First-principles data

Formula & Space group & Case & Functional & Remark & Result \\
\hline
hydroxyl-terminated monoclinic HfO₂(1̄11) with 2.3 terminal and 2.3 bridged OH per nm² & - & band of the O-H stretch of hydrogen-bonded OH bonded to two Hf (2 modes per cell) at the reacting site before the step O-H* + Si2Cl6 → O-Si(SiCl3)Cl2* + HCl (SiCl3 = trichlorosilyl), simulation cell of 1.3 nm² & PBEsol & - & mean length of the stretching bonds 1.030 Å \\
product complex of the vapor-phase ligand redistribution ZrF₄ + GeH₄ → ZrHF₃ + GeH₃F & - & calculated as a singlet & ωB97X-D3(BJ) & - & entropy at 298 K and 1 bar relative to the separated reactants -110.6 J/(mol K); total Hirshfeld charge on the first reactant's atoms -0.18 e \\
the reaction Ni(CH2CHCH2)(Cp)* → Ni(Cp)* + CH2CHCH2* on Ni-terminated δ-Ni2Si(100) (axes b < a < c) precovered with 5.7 CH3 per nm² & - & 1.05 nm² cell & optB88-vdW//rev-vdW-DF2 & the same calculation in rev-vdW-DF2 missed its lab check on clean surfaces' barriers; the layer rearranges into a higher form than its reference, and a lower one may exist; it binds differently on the clean surface; the clean surface's value is doubtful & energy of the transition state less that on the clean surface, both relative to the gas 3.28 eV \\
Si₀.₅Ge₀.₅(100) slab with one Si-bound OH and one Ge-bound H per dimer, alternating between the two sides of the row & - & Cl atom (bonded to Si of the surface) of reacted ClF3 (split into Cl (on Si) and 3 × F (on Si)), adsorbed at a surface density of 0.82 × 10¹⁴ per cm² & HSE06 ΔSCF on r2SCAN+rVV10 geometries & one random arrangement of the alloy; other products may be lower & core-level Cl 2p3/2 binding energy (from the vacuum level of the adsorbate-free surface, calibrated to one measured line) 204.39 eV \\
free-standing 8-cation-layer film of hexagonal P-3m1 La₂O₃ with (112̄0) faces & - & indexing cell 3.9 Å × 3.9 Å × 6.1 Å, HF uptake of 2 per 41 Å² per side & LDA on r2SCAN+rVV10 geometries & not checked against measurements; sensitive to the arrangement of H & magnitude of the difference between its faces' vacuum levels 0.01 eV \\
indium zinc oxide (amorphous, 2 In per 1 Zn) & - & O atom (bonded to 3 In at 2.07 to 2.17 Å), sample 6, generated by quenching, no defect introduced & r2SCAN with semicore states & such values missed their lab check; a learned potential made the glass & quadrupole coupling C_Q of ¹⁷O 5.74 MHz \\
aniline adsorbed on GaAs(100)-(2×2), ending in As-S pairs & - & non-dissociative adsorption, θ = 0.78 nm⁻² & HSE06-D3//r2SCAN+rVV10 & not checked against measurements & adsorption energy (negative if bound) -0.82 eV \\
wurtzite ZnO & P6₃mc, no. 186 & Re substituting for Zn, charge +3, spin 1, about C3v symmetry, nucleus: O with 3 Zn at 1.98 to 1.99 Å and 1 Re at 2.10 Å, 2.1 Å from the atom with the most spin & HSE06 & - & principal ¹⁷O hyperfine value (smallest in size) 0.55 MHz; principal ¹⁷O hyperfine value (middle in size) 0.55 MHz; principal ¹⁷O hyperfine value (largest in size) 5.99 MHz; core-polarization part of the isotropic ¹⁷O hyperfine coupling 0.27 MHz \\
CH₃CH(CH₃)NC(C)NCH(CH₃)CH₃(ads) on CoSi₂(110) with Co/Si termination & - & - & rev-vdW-DF2 & - & net Bader charge on the adsorbate -2.46 e; work function change on adsorption (one adsorbate per 1.62 nm²) -0.76 eV; highest harmonic wavenumber of the adsorbate 3025 cm-1 \\
Ga vacancy with added 2 H near the interface of pseudomorphic Al0.25Ga0.75N on GaN(0001) & - & 4.2 Å into the Al0.25Ga0.75N from interface 1, the Ga face, (0001), of GaN against Al0.25Ga0.75N & HSE06 & one site in one model; this method missed its lab check & isotropic N-14 hyperfine coupling of the atom with the most spin (charge state 0) 30.5 MHz \\
bare Au(111) surface & - & ordered monolayer of the thiol C11H22S (R-SH → RS* + ½ H2, R = undec-10-enyl) & BEEF-vdW on rev-vdW-DF2 geometries & not checked against measurements; without the metal adatoms that real thiolates bind; without the herringbone reconstruction; a small difference, which magnifies errors & reaction energy per added molecule (on going from 3.92 to 4.58 per nm², negative if favourable) -1.0 eV; reaction energy per added molecule (on going from 4.58 to 5.49 per nm², negative if favourable) 1.4 eV \\
RuCl₂(CO)₃ adsorbed on Ru(0001) with an B precoverage of 23.9 nm⁻² & - & A = 1.59 nm² & r2SCAN+rVV10//rev-vdW-DF2 & the same calculation in rev-vdW-DF2 missed its lab check on clean surfaces; an adsorbed state may be short-lived; it may split as it lands; the search may have missed a lower arrangement of the layer; the clean surface's cell may differ in width & change in adsorption energy from the clean surface (positive if weaker) 2.44 eV \\
α-cristobalite SiO₂(101) surface with 4.9 single silanol groups per nm² & - & band of the Si-O stretch of OH bonded to Si (the higher in wavenumber of 2 such; one mode per cell) at the reacting site before the step O-Hf(C5H5)(NMe2)2* → O-HfH(C5H5)(NMe2)* + MeN=CH2 (earlier: HfCp(NMe2)3 binds at O-H and loses NMe2 as HNMe2), simulation cell of 1.6 nm² & PBEsol & not checked against measurements; rough, from few k-points & infrared intensity (per cell, summed over both in-plane directions) 150 km/mol \\
amorphous-phase Si₄O₅N₂ & - & reaction Si-O + HBr → Si-Br + H-O of one molecule with one Si-O bond, average of 3 typical bonds & PBE0-D3(BJ) on r2SCAN+rVV10 geometries & the same calculation in r2SCAN+rVV10 missed its lab check on reaction energies; a learned potential made the glass; at some sites the attacked bond doesn't fully break & reaction energy (from the free gas and the empty glass, negative if favourable) 1.58 eV \\
the gas-phase insertion SiBr4 + SiHCl → SiHBrClSiBr3 & - & - & ωB97X-D3(BJ) & - & activation entropy at 298 K and 1 bar (from separated reactants, singlet path) -157.3 J/(mol K); zero-point contribution to the activation enthalpy (from separated reactants, singlet path) 4.6 kJ/mol \\
bare C54-TiSi2(001) & - & O atom (bonded to 2 Si and Ti of the surface) of reacted Mo(CO)6 (split into C6MoO5 (on Si and Ti) and O (on Si and Ti)), coverage 0.64 per nm² & r2SCAN ΔSCF on r2SCAN+rVV10 geometries & not checked against measurements; the thin slab distorts; the surface is metastable, as it has a lower form; other products may be lower & core-level O 1s binding-energy shift (relative to O bonded to C in gaseous hexacarbonylmolybdenum, after adding the adsorbate-free surface's work function) -4.55 eV; initial-state part of the O 1s shift (relative to O bonded to C in gaseous hexacarbonylmolybdenum, after adding the adsorbate-free surface's work function) -1.87 eV; final-state (screening) part of the O 1s shift (relative to O bonded to C in gaseous hexacarbonylmolybdenum, after adding the adsorbate-free surface's work function) -2.68 eV \\
InAlP2 & P-4m2 & Be on In's site & r2SCAN with HSE06 band edges & this method missed its lab check & highest stable charge 0.00 e; lowest stable charge -1 e \\
monoclinic ZrO2 & P21/c & Te on O's site, charge +1, spin 1/2, on the O site with 3 Zr at a mean 2.09 Å, about C1 symmetry, nucleus: Te with 2 O at 2.40 to 2.64 Å and 4 Zr at 2.60 to 2.96 Å, part of the defect and with the most spin & PBEsol on HSE06 geometries & this charge is never the stable one & net spin on the atom (in its Voronoi cell) 0.403 electrons \\
beta-Si₃N₄ & - & Tc substituting for Si, charge +1, spin 1, about Cs symmetry, nucleus: Si with 4 N at 1.72 to 1.75 Å, 3.09 Å from the atom with the most spin, mean of 2 alike & PBEsol on HSE06 geometries & the isotropic part lacks core polarization & isotropic ²⁹Si hyperfine coupling a -10.7 MHz; axial ²⁹Si hyperfine coupling b (A∥ = a + 2b) -0.88 MHz \\
HfZrO₄ & Pc, no. 7 & complex of Ga substituting for Hf and W substituting for Hf, polar orthorhombic phase, Hf and Zr in alternate (001) planes, charge -1, spin 1, about C1 symmetry, nucleus: O with 1 W at 2.05 Å, 1 Hf at 2.11 Å and 1 Zr at 2.15 Å, 2.05 Å from the atom with the most spin & DD-PBE0 on HSE06 geometries & - & isotropic ¹⁷O hyperfine coupling a 2.45 MHz; axial ¹⁷O hyperfine coupling b (A∥ = a + 2b) 2.29 MHz; quadrupole coupling eQVzz/h of ¹⁷O 2.63 MHz; net spin on the atom (in its Voronoi cell) 0.079 electrons \\
Ge(001)-2×1 surface without adsorbates & - & band of the scissor of BH2 bonded to two Ge (one mode per cell) at the reacting site after the step BH3(g) → BH2* + H* (at the two atoms of one dimer (bare Ge and bare Ge)), simulation cell of 2.6 nm² & r2SCAN+rVV10 & not checked against measurements; other bonds also changed, which the equation doesn't show; the product may have lower forms & infrared intensity (per cell, field normal to the surface) 8.8 km/mol \\
Zn-Ge co-doped wurtzite GaN with 25% Zn and 25% Ge on the cation sites & - & zero external stress, random alloy modelled by one Ga₂₄Zn₁₂Ge₁₂N₄₈ SQS & HSE06 & not checked against measurements & longitudinal sound speed along c at open circuit 7.90 km/s \\
Tb-doped antipolar orthorhombic Pbca HfO₂ with 6.25% Tb on the cation sites and 1.56% charge-compensating O vacancies on the O sites & - & zero external stress, random alloy modelled by one Hf₃₀Tb₂O₆₃ SQS & LDA & not checked against measurements; 4f levels left out & calculated band gap (counting any defect levels) 3.89 eV \\
Li+Hf co-substituted GaN in the zinc blende structure (cation site fractions: Li 2.08%, Hf 4.17%) & - & zero external stress, random alloy modelled by one Ga₄₅Hf₂LiN₄₈ SQS & HSE06 on r2SCAN+rVV10 geometries & this method missed its lab check & calculated band gap (counting any defect levels) 2.64 eV \\